Simulation summary

Within rev-vdW-DF2, the reaction CH2CH* → CH2C* + H* on Ru(10-15) is found to have a breaking C-H bond distance at the TS of 1.53 Å, a magnitude of the TS imaginary frequency with the slab atoms held fixed of 753 cm⁻¹, a transition-state net Bader charge of the adsorbate of -0.55 e and a zero-point energy correction to the forward activation energy of -0.02 eV. the reaction (MeCp)* → cyclo[C(CH2)CHCHCHCH]* + H* on Rh(211) was studied in rev-vdW-DF2, where its breaking C-H bond distance at the TS equals 1.46 Å, its magnitude of the TS imaginary frequency with the slab atoms held fixed equals 667 cm⁻¹, its transition-state net Bader charge of the adsorbate equals -0.14 e and its zero-point energy correction to the forward activation energy equals -0.14 eV. the CH₃C(O)CHCHCHCH + O → CH₂C(O)CHCHCHCH + OH reaction with all species adsorbed on Ir(211) was studied in rev-vdW-DF2 (remark: the barrier may be too low, as DFT didn't follow the whole path), where its breaking C-H bond distance at the TS equals 1.52 Å, its forming H-O bond distance at the TS equals 1.13 Å, its magnitude of the TS imaginary frequency with the slab atoms held fixed equals 742 cm⁻¹, its transition-state net Bader charge of the adsorbate equals -1.16 e and its zero-point energy correction to the forward activation energy equals -0.08 eV. the reaction Mo((CH3)3CN)2(N(CH3)2)2* → Mo((CH3)3CN)2(CH3NCH2)(N(CH3)2)* + H* on Mo(110) precovered with 9.1 NH per nm² (1.75 nm² of surface per periodic cell) was studied in rev-vdW-DF2 (remark: the layer rearranges into a higher form than its reference, and a lower one may exist), where its breaking C-H bond distance at the TS equals 1.60 Å, its magnitude of the TS imaginary frequency with the slab atoms held fixed equals 870 cm⁻¹, its transition-state net Bader charge of the adsorbate equals -1.75 e and its zero-point energy correction to the forward activation energy equals 0.02 eV. Within rev-vdW-DF2, the elementary step CH₃CH₂C* → CH₃CHC* + H* on the Si-terminated (011) surface of PtSi (axes b < a < c) (remark: the surface itself rearranges) is found to have a breaking C-H bond distance at the TS of 1.70 Å, a magnitude of the TS imaginary frequency with the slab atoms held fixed of 384 cm⁻¹, a transition-state net Bader charge of the adsorbate of -1.26 e and a zero-point energy correction to the forward activation energy of -0.17 eV.